Computed values

* Al4SiO8 (P21/c): r2SCAN shear modulus G 171 GPa, Young's modulus of elasticity 420 GPa